GGA-PBE run on K2TaNbO6 (space group P4/mmm) (remark: doubtful) finished: lowest optical-branch frequency at the BZ center (negative for an imaginary mode) = -204.3 cm-1
GGA-PBE run on MnHgSSe (space group P3m1), at a pressure of 0.5 GPa finished: maximum local spin moment = 4.795 Bohr magnetons
MACE-MPA-0+D3(BJ) (machine-learned potential) run on AgLiCl2 (space group R-3m), +1% [0001] uniaxial strain (remark: without LO-TO splitting) finished: maximum zone-center phonon frequency (no LO-TO splitting) = 291 cm-1
optB88-vdW run on 1T-RhTe2 (space group P-3m1) (remark: doubtful: it includes the strain energy of another functional's geometry) finished: ΔH_f = -0.31 eV/atom